Crystal, Symmetry, System, observed, Method, Remark, Result
Cs, R-3m, -, "Cs (Im-3m): resistivity = 20 μΩ cm (DC); Cs (bcc, Im-3m): resistivity = 19 μΩ cm (273 K, limit for highest purity, annealed)", GGA-PBEsol, -, resistivity from phonons at 300 K (in the basal plane) 24.40 μΩ cm; resistivity from phonons at 300 K (along c) 23.56 μΩ cm; electron-phonon coupling constant λ 0.169; electrons' mean free path at 300 K 12.88 nm
N2Nb3, R-3c, -, -, r²SCAN, -, resistivity from phonons at 300 K (in the basal plane) 49.37 μΩ cm; resistivity from phonons at 300 K (along c) 43.91 μΩ cm; electron-phonon coupling constant λ 0.715; electrons' mean free path at 300 K 2.923 nm
AuMg2Sc, P4mm, -, -, r²SCAN, -, resistivity from phonons at 300 K (in the basal plane) 17.41 μΩ cm; resistivity from phonons at 300 K (along c) 16.71 μΩ cm; electron-phonon coupling constant λ 0.324; electrons' mean free path at 300 K 8.638 nm
C2Ta3, R-3m, -, -, GGA-PBEsol, -, resistivity from phonons at 300 K (in the basal plane) 17.59 μΩ cm; resistivity from phonons at 300 K (along c) 8.920 μΩ cm; electron-phonon coupling constant λ 0.343; electrons' mean free path at 300 K 10.11 nm
AgAu, P4/nmm, using the AgIn cell parameters, -, GGA-PBEsol, -, resistivity from phonons at 300 K (in the basal plane) 12.47 μΩ cm; resistivity from phonons at 300 K (along c) 16.15 μΩ cm; electron-phonon coupling constant λ 0.725; electrons' mean free path at 300 K 7.696 nm
Ti2GaN, R3m, -, -, r²SCAN, -, resistivity from phonons at 300 K (in the basal plane) 18.88 μΩ cm; resistivity from phonons at 300 K (along c) 44.26 μΩ cm; electron-phonon coupling constant λ 0.304; electrons' mean free path at 300 K 6.505 nm
BaPdSrZn, R3m, using the BaSrPdAl cell parameters, -, r²SCAN, -, resistivity from phonons at 300 K (in the basal plane) 35.09 μΩ cm; resistivity from phonons at 300 K (along c) 39.23 μΩ cm; electron-phonon coupling constant λ 0.233; electrons' mean free path at 300 K 8.647 nm
SrCa2Zn, P4mm, -, -, GGA-PBEsol, doubtful, resistivity from phonons at 300 K (in the basal plane) 30.36 μΩ cm; electron-phonon coupling constant λ 0.258
CaMgPd2Al2, P-3m1, -, -, r²SCAN, -, resistivity from phonons at 300 K (in the basal plane) 9.463 μΩ cm; resistivity from phonons at 300 K (along c) 40.77 μΩ cm; electron-phonon coupling constant λ 0.517; electrons' mean free path at 300 K 9.872 nm
YNi2GeP, I4mm, on the lattice of YRu2GeP, -, GGA-PBEsol, -, resistivity from phonons at 300 K (in the basal plane) 30.13 μΩ cm; resistivity from phonons at 300 K (along c) 14.66 μΩ cm; electron-phonon coupling constant λ 0.420; electrons' mean free path at 300 K 6.084 nm
Al2HfSi, I-4m2, -, -, GGA-PBEsol, -, resistivity from phonons at 300 K (in the basal plane) 16.55 μΩ cm; resistivity from phonons at 300 K (along c) 23.76 μΩ cm; electron-phonon coupling constant λ 0.213; electrons' mean free path at 300 K 14.05 nm
CNbTa, P31m, -, -, r²SCAN, -, resistivity from phonons at 300 K (in the basal plane) 40.59 μΩ cm; resistivity from phonons at 300 K (along c) 27.95 μΩ cm; electron-phonon coupling constant λ 0.339; electrons' mean free path at 300 K 6.014 nm